{"formula": "alpha-Al2O3", "sg": "R-3c", "case": "substitutional Ru on the Al site (Ru_Al), charge +1, spin 1, about C1 symmetry, nucleus: Al with 6 O at 1.83 to 2.00 Å, 2.85 Å from the atom with the most spin", "xc": "HSE06", "remark": "the isotropic part lacks core polarization", "principal ²⁷Al hyperfine value (smallest in size) [MHz]": 3.61, "principal ²⁷Al hyperfine value (middle in size) [MHz]": 3.69, "principal ²⁷Al hyperfine value (largest in size) [MHz]": 6.42}
{"formula": "AlN", "case": "C–O complex (C_N–O_N), charge -1, spin 1/2, about Cs symmetry, nucleus: Al with 3 N at 1.90 to 1.95 Å and 1 O at 2.02 Å, with the most spin, mean of 2 alike", "xc": "HSE06", "remark": "this charge is never the stable one; the isotropic part lacks core polarization", "principal ²⁷Al hyperfine value (smallest in size) [MHz]": 193, "principal ²⁷Al hyperfine value (middle in size) [MHz]": 194, "principal ²⁷Al hyperfine value (largest in size) [MHz]": 248}